{"formula": "hexagonal Cr1 N2(20-21) slab", "sg": "P6_3/mmc", "case": "spin-unpolarized", "xc": "DFT (r2SCAN)", "surface energy [J/m²]": 2.93}
{"formula": "hexagonal Al5 Ba5 Cd1(10-10) slab", "sg": "P-6m2", "xc": "DFT (r2SCAN)", "surface energy [J/m²]": 0.55}
{"formula": "hexagonal Er1 Mn6 Sn6(10-11) slab", "sg": "P6/mmm", "xc": "DFT (r2SCAN)", "surface energy [J/m²]": 0.94}
{"formula": "tetragonal Ca1 Cd1 O2(001) slab", "sg": "P4/mmm", "xc": "DFT (r2SCAN)", "surface energy [J/m²]": 0.81}
{"formula": "orthorhombic Ge1 P1 Y2(010) slab", "sg": "Cmcm", "xc": "DFT (r2SCAN)", "surface energy [J/m²]": 0.98}
{"formula": "monoclinic Dy3 S7 Sc2(001) slab", "sg": "C2/m", "xc": "DFT (r2SCAN)", "surface energy [J/m²]": 0.71}
{"formula": "cubic F3 Y1(100) slab", "sg": "Pm-3m", "xc": "DFT (r2SCAN)", "remark": "may be polar", "surface energy [J/m²]": 1.88}
{"formula": "warwickite MgScO(BO3)", "case": "(210) facet", "xc": "DFT (r2SCAN)", "surface energy [J/m²]": 0.85}
{"formula": "tetragonal Cl4 I1 Tl1(111) slab", "sg": "I4/mcm", "xc": "DFT (r2SCAN)", "surface energy [J/m²]": 0.12}
{"formula": "triclinic Ca4 In1 Rh1(1-20) slab", "sg": "P-1", "xc": "DFT (r2SCAN)", "surface energy [J/m²]": 0.70}
{"formula": "Cu6ZnFe2Ge3S12", "sg": "I-4", "case": "(112) surface", "xc": "DFT (r2SCAN)", "remark": "perhaps lowered by a distortion", "surface energy [J/m²]": 0.58}
{"formula": "trigonal As2 Ca1 Mg2(20-21) slab", "sg": "P-3m1", "xc": "DFT (r2SCAN)", "surface energy [J/m²]": 0.80}
{"formula": "tetragonal Cd1 Ge2 Mg1 P4(116) slab", "sg": "I-4", "xc": "r2SCAN+rVV10", "surface energy [J/m²]": 0.97}
{"formula": "NiRhSn4", "sg": "P4/mmm", "case": "(201) surface, no spin", "xc": "DFT (r2SCAN)", "surface energy [J/m²]": 0.81}
{"formula": "hexagonal As4 Ca1 Rh6(20-21) slab", "sg": "P-6m2", "xc": "DFT (r2SCAN)", "surface energy [J/m²]": 1.24}
{"formula": "monazite-type SrSeO4(021) slab", "xc": "r2SCAN+rVV10", "surface energy [J/m²]": 0.59}
{"formula": "SrBiO3", "sg": "P21/c", "case": "(10-1) surface", "xc": "r2SCAN+rVV10", "surface energy [J/m²]": 0.90}
{"formula": "orthorhombic Au1 Si1(310) slab", "sg": "Cmcm", "xc": "DFT (r2SCAN)", "surface energy [J/m²]": 0.73}
{"formula": "orthorhombic Cu1 S3 Sr1 Y1(012) slab", "sg": "Pnma", "xc": "r2SCAN+rVV10", "surface energy [J/m²]": 0.87}
{"formula": "monoclinic O4 Pb1 Se1(001) slab", "sg": "P2_1/c", "xc": "DFT (r2SCAN)", "surface energy [J/m²]": 0.30}
{"formula": "hexagonal Bi2 Pt1 Zr6(10-10) slab", "sg": "P-62m", "xc": "DFT (r2SCAN)", "surface energy [J/m²]": 1.42}
{"formula": "tetragonal Ti7 W8(100) slab", "sg": "P4_2/mnm", "xc": "DFT (r2SCAN)", "surface energy [J/m²]": 2.54}
{"formula": "monoclinic Ca2 Mn1 O6 Sn1(11-3) slab", "sg": "P2_1/c", "xc": "r2SCAN+U", "surface energy [J/m²]": 1.40}
{"formula": "rhombohedral Co1 Mn3 Si4(11-20) slab", "sg": "R3", "xc": "DFT (r2SCAN)", "surface energy [J/m²]": 1.75}